Computed values

clean Ru(0001) vs. amorphous SiO2 with 4.1 OH/nm², initial uptake of MoCl5 after the inhibitor butanal (100 Pa; a full layer wherever it stays), precursor pressure of 10 Pa
functional: transition-state theory on rev-vdW-DF2//r²SCAN+rVV10 (no better than guessing on published processes)
remark: this method missed its lab check on sticking probabilities; first steps on ideal surfaces, not a film's selectivity; one patch of a glass that a learned potential made; the limits are for a further step that takes 1 s or no time; the slab has a lower form; this approach missed its lab check on selectivity; uptake on Ru(0001) is rough; uptake on SiO2 may be too low
lower bound on log10 of the ratio of uptake rates, Ru(0001) to SiO2, at 550 °C: 0.9
upper limit of the common logarithm of the uptake rate on Ru(0001) divided by that on SiO2, 550 °C: 2.6

SiO2/Si(001), O atom (bonded to 2 Si at 1.60 to 1.65 Å with an angle of 129°; 3.4 Å from the defect's centre; 1.4 Å into the amorphous SiO2 from the interface) at a Si dangling bond (backed by three Si, a model of the Pb1 centre) (charge -1; 0.4 Å into the Si from the interface) in a stack
functional: HSE06 ΔSCF
remark: atoms' shifts narrowly missed their lab check; one small model of the interface
EB(O 1s, with defect) − EB(O 1s, same atom without defect): -0.83 eV

MoOCl bound to the silicon-terminated (10-11) face of hexagonal-phase MoSi2
functional: detailed balance with unit sticking on RPBE//rev-vdW-DF2
remark: the same calculation in rev-vdW-DF2 missed its lab check on binding energies
log10 of the thermal desorption rate constant k_des in s⁻¹ at 200 °C: -21.5
log10 of the thermal desorption rate constant k_des in s⁻¹ at 300 °C: -14.4
log10 of the thermal desorption rate constant k_des in s⁻¹ at 400 °C: -9.5

substitutional N on the O site in amorphous In-Ga-O (In:Ga = 2:1), mean of 5 sites, coordination of the replaced O: 2 In + 1 Ga
functional: hybrid DFT (HSE06)
remark: a learned potential made the glass; not checked against measurements, and a related check on crystals missed; a single hole may be bound too weakly
transition level ε(+1/0) measured down from the CBM: 0.74 eV
transition level ε(0/-1) measured down from the CBM: 0.33 eV
transition level ε(+1/0) measured from the VBM: 1.78 eV
transition level ε(0/-1) measured from the VBM: 2.19 eV

the reaction Mo((CH3)3CN)2(N(CH3)2)2* → Mo((CH3)3CN)2(CH3NCH2)(N(CH3)2)* + H* on Mo(110)
functional: rev-vdW-DF2
remark: this method missed its lab check
Ea from the adsorbed reactant: 0.42 eV
transition-state energy referenced to the vapour-phase reactant: -4.26 eV

amorphous oxide with a metal composition of In:Ga:Zn = 2:1:2, In atom (with a share of the trapped electrons; neighbours O at 2.13, 2.21, 2.24, 2.26 and 2.33 Å; nearest metal In at 2.81 Å; 2.71 Å from the defect) at interstitial H (charge -1; as a hydroxyl; nearest metals Ga at 2.3 Å, In at 2.4 Å, Zn at 2.7 Å, In at 2.7 Å and Zn at 2.8 Å)
functional: DFT (r2SCAN)
remark: not checked against measurements; a learned potential made the glass; it may ionize in a larger cell; metals trap two of the electrons, and in HSE06 such forms are almost never as stable as charge +1; without the cell's charged background, about 0.2 eV higher per unit of positive charge; with the core hole its sign may differ
initial-state chemical shift of the In 1s binding energy from its mean in the defect-free film: 0.32 eV
In 1s binding energy shift without final-state effects, relative to the same atom in the absence of the defect: 0.12 eV

otherwise H-covered GaN(0001), reaction GaCl(g) + NH2* → NH(GaHCl)* (insertion in a surface bond) at a surface Ga atom, H on three top atoms in four, a neighbouring Ga bears H, 1.05 nm² cell
functional: HSE06-D3(BJ)//r²SCAN+rVV10
remark: not checked against measurements; the surface rearranged as it relaxed
E_ads before reaction (negative = bound): -2.22 eV
reaction energy from separated reactants to product: -0.97 eV

clean Cu(111), reaction HfCp(NMe2)3 → C11H22HfN3* + H* (by C-H scission; HfCp(NMe2)3 = (cyclopentadienyl)tris(dimethylamido)hafnium) at a full inhibitor layer of pyrrole (bound by pyrrole → C4H4N* + ½ H2; 4.0 per nm²), less one molecule per cell,, 10 Pa gas pressure, 1.48 nm² cell
functional: transition-state theory on r²SCAN+rVV10
remark: not checked against measurements; with estimated vibrations
Arrhenius activation energy referenced to the adsorbed state at 250 °C: 0.57 eV
log10(ν / s⁻¹) of the reaction out of the adsorbed state at 250 °C: 12.7
log10[k(250 °C)/s⁻¹] for the adsorbed precursor state reacting: 7.2
log10 of the reaction probability at 250 °C: -1.7

beta-Si3N4, interstitial nitrogen (N_i), charge +2, spin 1/2, about Cs symmetry, nucleus: Si with 4 N at 1.67 to 1.74 Å, 1.74 Å from the atom with the most spin
functional: hybrid DFT (HSE06)
N↑ − N↓ in the atom's Voronoi cell: -0.002 electrons
s-projected spin magnetization within the atom's PAW sphere: -0.001 electrons
atomic p spin population ρp (PAW sphere): -0.005 electrons

polar orthorhombic (Pca21) ZrO2 with Nb on 12.5% of the cation sites and N on 6.25% of the anion sites, stress-free, one quasi-random Zr28Nb4O60N4 cell, uniform polarization reversal with oxygen crossing the cation planes, through Pbcm
functional: r²SCAN+rVV10
transition-state volume per cation: 32.99 Å³
computed Eg (at the transition state): 3.1 eV

O vacancy plus added NH near the interface between amorphous HfO2 and the amorphous In2O3 beneath it, 2.0 angstroms inside the HfO2 (amorphous) from interface 1
functional: DFT (r2SCAN)
remark: one site in one model; the passivant doesn't stay bonded at the defect; includes a wider rearrangement of the stack; the same calculation in HSE06 missed its lab check
+4/+2 trap level above the valence band edge of amorphous In2O3: 0.99 eV
+2/0 trap level above the valence band edge of amorphous In2O3: 1.05 eV

diamond cubic Si, carbon–antimony defect pair (C_Si–Sb_Si), charge 0, spin 1/2, about C3v symmetry, nucleus: C with 3 Si at 1.94 Å and 1 Sb at 2.58 Å, part of the defect and with the most spin
functional: PBEsol on HSE06 geometries
A_iso(¹³C): 114 MHz
dipolar ¹³C hyperfine coupling constant T (A∥ = a_iso + 2T): 17.3 MHz
N↑ − N↓ in the atom's Voronoi cell: 0.211 electrons

gaseous WCl(OH), name: chloro(hydroxo)tungsten
functional: ωB97M-V//ωB97X-D3(BJ)
remark: the singlet is spin-contaminated, so the true gap is probably about twice this; a ground state's spin is unsure
relative electronic energy of the singlet (triplet = 0): 0.35 eV

the bcc Mo(110) / about 20 Å of melt-quenched TaN / bcc Mo(110) junction, the lowest in energy of 3 small samples, listed from the bottom up, close-packed rows parallel
functional: DFT (r2SCAN)
remark: this method missed its lab check; a learned potential made the glass; it has moments that may be an artifact
rigid W_sep at the weakest rigid cut: 4.26 J m-2
relaxed work of separation at the weakest rigid cut: 3.09 J m-2
rigid work of adhesion of the bottom Mo/TaN interface: 5.29 J m-2
rigid work of adhesion of the TaN/top Mo interface: 6.02 J m-2

pair of scandium atoms replacing aluminum at the 180-degree domain wall on (21-30) in wurtzite AlN, IDB* inversion domain boundary, kinks every 2½ unit cells, wall step by motion of these kinks, defect charge 0, positions (0.333, 0.667, 0) and (-0.667, -0.333, 0) in units of the nonpolar parent's lattice vectors, 1 defect per 123 Å² of wall
functional: HSE06 on r²SCAN+rVV10 geometries
remark: not checked against measurements
overall energy barrier for the domain wall to pass the defect, easier direction: 1.572 eV
maximum cumulative energy rise as the domain wall passes the defect, harder direction: 1.586 eV
total barrier to moving the same area of domain wall with no defect present: 1.497 eV

InGaZnO4 (P2/m), oxygen vacancy (V_O), cation-ordered model, O sublattice site surrounded by 3 In + 1 Zn at 2.12 Å on average, spin moment 0 μB at charge +2 and 1 μB at charge +1, higher-energy local minimum at charge +2
functional: HISS
remark: one charge is never the lowest (negative U); such values missed their lab check
reorganization energy in charge state +2, from the optimized geometry of charge state +1: 1.13 eV
electron–phonon coupling strength (Huang–Rhys factor) in charge state +2, from the geometry of charge state +1: 46
effective vibrational quantum ħΩ at charge +2 along the generalized coordinate Q between charge states +2 and +1: 21 meV
effective vibrational quantum ħΩ at charge +1 along the generalized coordinate Q between charge states +2 and +1: 20 meV
emission FWHM at 0 K for hole capture in charge state +1: 0.45 eV

Nd-substituted AlN in the zinc blende structure, with a Nd cation site fraction of 25%, 0 GPa, Al36Nd12N48 quasirandom supercell, single configuration
functional: r²SCAN+rVV10
remark: not checked against measurements
energy relative to the wurtzite phase: 103.2 meV per formula unit

In2O3 with an amorphous structure, O atom (bonded to 3 In; 2.96 Å from the defect) at an O vacancy holding one H (charge +1; as H on metal; the missing O was bonded to 4 In; nearest metals In at 2.2 Å, In at 2.2 Å, In at 2.4 Å, In at 2.6 Å and In at 3.6 Å)
functional: DFT (r2SCAN)
remark: such values missed their lab check; a learned potential made the glass; includes a lasting rearrangement of the glass
C_Q(¹⁷O): 3.03 MHz
η (EFG): 0.59

dissociative electron ionisation of an isolated AsOI2 molecule giving neutral AsI2, O⁺ and 2 outgoing electrons
functional: ωB97M-V//ωB97X-D3(BJ)
remark: not checked against measurements
0 K thermochemical threshold energy: 17.14 eV

hexagonal La2O3, silver on the lanthanum site (Ag_La)
functional: DFT (r2SCAN)
remark: this charge state isn't settled
nearest-neighbour Ag–O distance, charge state +3: 1.99 angstrom
off-center distance of the Ag dopant, charge state +3: 1.03 angstrom

Ge-substituted ZrO2 (monoclinic, P21/c) with a Ge cation fraction of 12.5%, 0 GPa, Zr28Ge4O64 quasirandom supercell, single configuration
functional: r²SCAN+rVV10
remark: the monoclinic phase is strongly distorted
monoclinic β angle: 96.8 °
cell volume per cation: 34.63 Å³

interstitial H near the interface of amorphous HfO2 on amorphous In3GaZn2O8, 3.0 Å into the amorphous In3GaZn2O8 from interface 1, bonded to 1 O at charge +1, bonded to 2 O at charge -1, Fermi level at the VBM of amorphous In3GaZn2O8, against H2 molecules
functional: hybrid DFT (HSE06)
remark: one site in one model; not checked against measurements
E_f (q = +1): -2.85 eV

gas-phase reaction Al(CH3CH(CH3)O)(CH3)2 + SiH3OSiOSiH3 → Al(Si(CH3)(OSiH3)2)(CH3CH(CH3)O)(CH3), second reactant: a molecular model of a twofold Si, which is a silylene; surface modeled: silica
functional: transition-state theory with Eckart tunneling on PBE0-D3(BJ)//ωB97X-D3(BJ)
remark: not checked against measurements; overstated, as the saddle lies below the reactants
log₁₀[k∞(100 °C)/(cm³ molec⁻¹ s⁻¹)]: -10.8
log₁₀[k∞(200 °C)/(cm³ molec⁻¹ s⁻¹)]: -12.1
log₁₀[k∞(300 °C)/(cm³ molec⁻¹ s⁻¹)]: -12.9
log₁₀[k∞(400 °C)/(cm³ molec⁻¹ s⁻¹)]: -13.4

gas-phase reaction Mo(CO)5(OH2) → Mo(CO)4(OH2) + CO
functional: a collision-limit estimate on CCSD(T)//PBE0-D3(BJ)
remark: not checked against measurements
upper bound on log10(k∞/s⁻¹) at 200 °C: 2.7
upper bound on log10(k∞/s⁻¹) at 300 °C: 5.3
upper bound on log10(k∞/s⁻¹) at 400 °C: 7.1